Formula, Symmetry, System, Theory, Remark, Result
periclase (MgO), -, "Li–vacancy defect pair (LiMg–VO), in its lowest form at each charge", DFT-r2SCAN, not checked against measurements, V_rel (q = 0) 0.9 Å^3
B1-phase Al0.83Sc0.17N with Ga occupying 16.7% of cation sites, -, "stress-free, one quasi-random Al32Sc8Ga8N48 cell", DFT-PBEsol, the same calculation in r2SCAN+rVV10 missed its lab check, relative energy with respect to the wurtzite phase 223.9 meV per formula unit
bare Si(100) in the p(2×2) buckled-dimer reconstruction, -, "Si atom (bonded to 2 Cl, and to 2 Si of the surface) of intact adsorbed SiCl2, coverage 0.85 per nm²", PBEsol ΔSCF on r²SCAN+rVV10 geometries, "not checked against measurements; at best metastable, as a reacted form is lower", E_B(Si 2p3/2) − E_B(Si 2p3/2 of Si bonded to 2 Cl in gas-phase SiCl2) -3.23 eV
corundum (Al2O3), -, "Fe at the Al position (FeAl), charge 0, spin 5/2, about C3 symmetry, nucleus: Al with 6 O at 1.85 to 1.97 Å, 3.56 Å from the atom with the most spin, mean of 3 alike", PBEsol on HSE06 geometries, the isotropic part lacks core polarization, a_iso(²⁷Al) 1.32 MHz; ²⁷Al anisotropic hyperfine constant b (A∥ = a + 2b) 0.50 MHz
non-crystalline In–Ga–Zn oxide with [In]:[Ga]:[Zn] = 1:1:4, -, "O atom (of a hydroxyl; neighbours Zn at 2.16 Å (which has 5 O), In at 2.20 Å (6 O), In at 2.26 Å (6 O); H at 0.977 Å; 0.98 Å from the defect) at interstitial H (charge +1; as a hydroxyl; nearest metals Zn at 2.5 Å, Zn at 2.5 Å, In at 2.6 Å, Zn at 2.7 Å and In at 2.7 Å), 1 eV broadening, energy scale calibrated to ZnO's measured peak", LAK with a full core hole on r²SCAN geometries, such values missed their lab check; a learned potential made the glass; includes a lasting rearrangement of the glass, O K-edge onset energy (σ = 0.25 Mb) 533.33 eV; O K-edge absorption centroid position in the 528–548 eV window 539.25 eV; O K-edge XAS peak position (1st of 2 peaks) 535.5 eV; O K-edge absorption peak energy (2nd of 2 peaks) 539.6 eV
gaseous SnCl3(NHtBu), -, name: (tert-butylamido)trichlorotin, B2GP-PLYP-D3(BJ)//ωB97X-D3(BJ), not checked against measurements; the ion is at best metastable, AIE 8.64 eV
asymmetric 46.8° grain boundary (1 -12 8)/(14 -3 2) (Σ19) in fcc Rh, -, -, r²SCAN + Landauer transport, this method missed its lab check, AR 0.329 fΩ m²; mean probability of electron backscattering into the (1 -12 8) grain for incidence from that grain 43.3 %; mean probability of electron backscattering into the (14 -3 2) grain for incidence from that grain 43.9 %; areal Landauer conductance 1.327 ×10¹⁵ S/m²
the first intermediate in the aqueous cleavage of the Si-O bond of Si(OH)F2-OSiH3 (a cluster model of SiO2) by water (helped by H2PO4⁻), -, "3 further explicit waters, etchant at 1 mol/L, associative path; at this point: adduct", B3LYP-D4/C-PCM, -, interatomic distance r(Si-O) for the bond to the departing group 1.646 Å
amorphous HfO2/amorphous In3GaZn2O8 heterostructure, -, Hf atom (bonded to 6 O at 1.97 to 2.24 Å; 2.5 Å from the defect's centre; 0.6 Å into the amorphous HfO2 from the interface) at an O vacancy (charge +2; 1.6 Å into the amorphous In3GaZn2O8 from the interface) in a stack, DFT-HSE06, one small model of the interface; includes a wider rearrangement of the stack, ground-state Hf partial charge from intrinsic atomic orbitals 1.55 e
PF3-precovered Mo(110) (3.6 PF3 per nm²) with adsorbed (CH3)3CNH2, -, 1.12 nm² cell, rev-vdW-DF2, this method missed its lab check on clean surfaces, E_ad (negative = bound) -1.72 eV; adsorption energy difference from the bare surface (positive if weaker) -0.38 eV
"tetragonal P42/nmc ZrO2 with Gd and Nb substituting 12.5% and 12.5% of the cations, respectively", -, "stress-free, one quasi-random Zr24Gd4Nb4O64 cell", DFT-PBEsol, not checked against measurements, direction-averaged optical permittivity 5.58
the gas-phase dissociative electron attachment e⁻ + CHBr → CBr + H⁻, -, -, ωB97M-V//ωB97X-D3(BJ), not checked against measurements; a ground state's spin is unsure, thermodynamic threshold (T = 0 K) 2.69 eV
wurtzite-type ZnO containing Al at 8.33% of cation sites and charge-balancing cation vacancies at 4.17% of cation sites, -, "stress-free, one quasi-random Zn42Al4O48 cell, single domain", r²SCAN+rVV10, -, clamped-ion e33 -0.61 C m⁻²; internal-strain term of e33 1.94 C m⁻²; unrelaxed-ion elastic constant C33 315 GPa
low-density a-InGaZnO4 (ρ = 5.53 g/cm³), -, "O atom (bonded to 1 In and 2 Ga; 3.96 Å from the defect) at interstitial H (charge -1; as a hydroxyl; nearest metals Ga at 2.3 Å, Ga at 2.4 Å, Ga at 3.0 Å, Ga at 3.0 Å and Ga at 3.1 Å)", DFT-r2SCAN, "not checked against measurements; a learned potential made the glass; metals trap two of the electrons, and in HSE06 such forms are almost never as stable as charge +1; includes a lasting rearrangement of the glass; without the cell's charged background, about 0.2 eV higher per unit of positive charge; with the core hole its sign may differ", "O 1s binding energy shift in the initial-state approximation, relative to the O mean in the pristine film 0.23 eV; O 1s binding energy shift in the initial-state approximation, relative to the same atom without the defect 0.16 eV"
wurtzite GaN, P63mc, "antisite N on the Ga sublattice (NGa), net spin 1 μB at charge -1 and 2 μB at charge -2", HISS, the spin is unsure; such values missed their lab check, 0 K emission peak width (FWHM) for capture of a VBM hole by the -2 charge state 0.52 eV
"adsorption structure of SiCl4 on bare, non-hydroxylated m-ZrO2(-111)", -, "coverage 0.75 per nm², intact", r²SCAN+rVV10, "not checked against measurements; at best metastable, as a reacted form is lower in r2SCAN+rVV10", "energy of adsorption, negative when adsorption is favorable -1.73 eV"
Pt, Fm-3m, "cleavage along a (111) plane decorated with H interstitials, 3.72 H per nm² or 1 per 4 primitive cells of the plane, neutral cell, cut between atomic planes 2.27 Å apart, with H on the relaxed surface after cleaving", DFT-r2SCAN, "a lower, probably false magnetic state was set aside", work function φ (of the face with H) 5.55 eV
the reaction CH3C(CH)C(CH3)CHO* → CH3C(C)C(CH3)CHO* + H* on Ru(10-15), -, -, rev-vdW-DF2, -, carbon-hydrogen distance in the activated complex (bond being broken) 1.50 Å; magnitude of the TS imaginary frequency with the slab atoms held fixed 700 cm⁻¹; transition-state net Bader charge of the adsorbate -1.02 e; ZPE(TS) − ZPE(reactant state) -0.17 eV
amorphous phase of HfAl2O5, -, "reaction Hf-O + HF → Hf-F + H-O of one molecule with one Hf-O bond, at one 2.29 Å bond picked as typical, with the attacked Hf bonded to 7 O, and the leaving O to 3 Hf at angles of 94° and 103° to the bond", r²SCAN+rVV10, this method missed its lab check on reaction energies; a learned potential made the glass; other bonds change too; the search is unsure in glasses with a metal; the molecule falls apart with no barrier, "energy of reaction from the separated gas molecule and glass, negative when energetically favored -0.76 eV"
aqueous equilibrium [TeO(OH)5]⁻ + C2H2O4 ⇌ [TeO(C2O4)(OH)3]⁻ + 2 H2O, -, "ligand, in any protonation state: oxalate", r²SCAN-D4/SMD//B3LYP-D4 with no outer waters, "not checked against measurements, and ωB97M-V/SMD's mean absolute error on binding constants is 8.1 log units", log K at 25 °C 6.6
the gas-phase reaction ScEt3 → ScHEt2 + C2H4, -, -, r²SCAN-D4//PBE0-D3(BJ), not checked against measurements, enthalpy change of the reaction at 298 K 129.0 kJ/mol
reaction 5/6 [Al(N(CH3)2)3]2(g) + 1/2 [CoCl2]2(g) → CoAl(s) + 2/3 AlCl3(g) + 5 CH3NCH2(g) + 5/2 H2(g), -, -, ωB97M-V with measured sublimation enthalpies and rev-vdW-DF2's formation energy of the solid, this method missed its lab check, enthalpy of reaction at 298 K 5.28 eV
zinc-blende Si0.5Ge0.5, -, "Y at the Si position (YSi), an ordered alloy, charge +1, atom: Ge with 3 Si at 2.40 to 2.41 Å and 1 Y at 2.86 Å, 2.9 Å from the defect", PBEsol ΔSCF on r²SCAN geometries, such values missed their lab check; one k-point can split like atoms by about 0.3 eV, "E_B(Ge 2p) − E_B(Ge 2p, perfect crystal) -0.38 eV"
bare TiN(100), -, "surface Ti atom (bonded to 5 N, and to 2 C of the adsorbate; 0.1 Å below the adsorbate-free surface's top heavy atom) beside intact adsorbed C2H4, coverage 0.86 per nm²", RPBE ΔSCF on r²SCAN+rVV10 geometries, "its lab check passed, but had no case like this", ΔBE(Ti 2p3/2) vs. the substrate peak 0.05 eV
Al2 Li1 Pd1, Fm-3m, r2SCAN structure, DFT-r2SCAN, -, ρ₀λ figure of merit in the constant-mean-free-path approximation 10.8 ×10⁻¹⁶ Ω m²
filled skutterudite Co4SnSb12, -, r2SCAN structure, DFT-PBEsol, -, Fermi velocity averaged over the Fermi surface 4.44 ×10⁵ m/s
Nb, Im-3m, "in shear on (123) along [-1-11], other stresses relaxed", DFT-r2SCAN, -, shear force per unit deformed area at 1.4% shear strain 0.24 GPa
the gas-phase reaction SeH(SH) → SeH + SH, -, -, CCSD(T)//PBE0-D3(BJ), not checked against measurements, BDE_298 228.1 kJ/mol
P-doped amorphous SiO2 (PSG) with eight Si atoms for every P atom (simulation cell Si32P4O74), -, "one Xe atom, at one cell's bottleneck, centred 2.83 Å from the nearest atom of the undisturbed glass, closest contact Xe to O 3.06 Å", PBE0-D3(BJ) on r²SCAN+rVV10 geometries, not checked against measurements; the glass is a bond-switching model; bonds of the glass change; the gas only turns or shifts at the saddle; counted from a lower form of the glass, "permeation energy barrier ΔE_perm (top of the easiest pathway through the glass, with the free gas as zero) 2.02 eV; overall diffusion barrier along the optimal minimum-energy path (MEP) through the glass, referenced to the lowest-energy site 2.14 eV"
two-atom system of uncharged Zr and Bi in free space, -, "lowest electronic state found, spin-unrestricted", scalar-relativistic Hartree-Fock, unlike r2SCAN's, twice the total spin projection (2S_z) at 1.2 Å 3; twice the total spin projection (2S_z) at 2.2 Å 3
Zr-doped tetragonal HfO2 (P42/nmc) with 50% of the cation sites substituted, -, "stress-free, one quasi-random Hf16Zr16O64 cell", DFT-r2SCAN, -, shortest pseudocubic lattice parameter 5.075 Å; b_pc (a_pc ≤ b_pc ≤ c_pc) 5.075 Å; longest cell edge in the pseudocubic setting 5.213 Å
wurtzite-type GaN with boron substituted on 8.33% of the cation sites, -, "(0001) film at +2% biaxial strain, one quasi-random Ga44B4N48 cell, uniform polarization reversal through the layered hexagonal structure", r²SCAN+rVV10, this method missed its lab check; real films switch at far lower fields, "intrinsic coercive field from the maximum slope of the switching path, forward 36.6 MV/cm; backward-switching intrinsic E_c, from the steepest gradient of the energy–polarization path 36.8 MV/cm"